Calculated properties

Formula & System & Theory & Result \\
\hline
bare (111) face of copper & (ethylcyclopentadienyl)(pyrrolyl)ruthenium adsorbed on a full inhibitor layer of butanethiol (bound by BuSH → C4H9S* + ½ H2; 6.1 per nm²), cell footprint 1.48 nm² & r2SCAN+rVV10 & minimum interatomic distance between N of the adsorbed molecule and H of the inhibitor layer 2.47 Å; height of the precursor's Ru relative to the undisturbed layer's topmost non-H atom 4.5 Å; net QTAIM (Bader) charge of the adsorbed species 0.00 e \\
OH-terminated monoclinic HfO2(-111) (2.3 terminal and 2.3 bridging OH nm⁻²) & tetrakis(dimethylamido)hafnium adsorbed on a full inhibitor layer of (dimethylamino)trimethylsilane (bound by SiMe3(NMe2) + H* → SiC3H9* + C2H7N; 3.1 per nm²), cell footprint 1.31 nm² & r2SCAN+rVV10 & minimum interatomic distance between N of the adsorbed molecule and H of the inhibitor layer 2.52 Å; height of the precursor's Hf relative to the undisturbed layer's topmost non-H atom 3.0 Å \\